the (0 1 0) Ta<sub>2</sub>ZrC<sub>3</sub> surface (Immm) (9.1 Å thick layer) was studied in PBE, where its surface energy σ equals 1.47 J m-2. A (110)-oriented slab of gallium(III) antimonide (around 11 angstroms thick, outermost antimony swapped out for arsenic) was studied in HSE06@PBE, where its theoretical direct gap E<sub>g</sub>,dir equals 0.877 eV. Within PBEsol, AlGa<sub>2</sub>Li<sub>3</sub>O<sub>6</sub> (C2/m) is found to have a bulk elastic modulus of 138 GPa. Within PBE, WTaCN (Pmm2) is found to have a mean density of states in a window of roughly ±0.4 eV centred on E<sub>F</sub> of 0.094 states/eV per atom. Within LDA, a neutral Ru vacancy (next to 4 Al and 4 Ru) in Ru3Al (Fm-3m) (32-atom cell) is found to have a mean density of states in a window of roughly ±0.4 eV centred on E<sub>F</sub> of 1.151 states/eV per atom. the (1 0 0) Zn<sub>2</sub>Mg<sub>3</sub>O<sub>5</sub> surface (C2/m) (13.1 Å thick layer) was studied in PBE, where its theoretical E<sub>gap</sub> equals 0.36 eV. Within PBEsol, a neutral Pd vacancy (next to 4 Se) in Pd2TeSe3 (P21) (24-atom cell) is found to have a theoretical widest DOS gap near the Fermi level E<sub>F</sub> of 0.213 eV and a theoretical electronic gap between occupied and empty levels of 0.000 eV. Within PBE, the (1 1 1) palladium surface (6.7 Å thick layer) is found to have a mean density of states in a window of roughly ±0.2 eV centred on E<sub>F</sub> of 2.381 states/eV per atom. Within PBE, AlScY<sub>2</sub>N<sub>4</sub> (P2/m) is found to have an avg. distance from Y to its 6 NNs of 2.384 Å. the (1 0 0) In<sub>5</sub>P<sub>3</sub>Sb<sub>2</sub> surface (Imm2) (8.6 Å thick layer) was studied in PBEsol+D3(BJ), where its ionisation energy equals 4.85 eV. the (1 1 0) TiGeSi surface (F222) (6.4 Å thick layer) was studied in LDA (remark: doubtful: it includes the strain energy of another functional's geometry), where its surface energy σ equals 1.82 J m-2. the (11-20) NbScC<sub>2</sub> surface (R-3m) (9.6 Å thick layer) was studied in PBEsol (remark: doubtful: it includes the strain energy of another functional's geometry), where its surface energy σ equals 3.12 J m-2.